Computed values

Within PBE, AuGa2 (I4/mcm) is found to have an a-axis lattice constant of 6.354 Å, a cell parameter along the c axis of 5.558 Å, a ρ of 9.956 g/cm³ and a mean NN distance of 2.656 Å.

Within r2SCAN, TlGaSSe (P-6m2) (+3% uniaxial strain along [11-20], other dimensions held) (remark: doubtful: so small a gap may close between the k-points) is found to have a calculated VBM–CBM gap of 0.05 eV.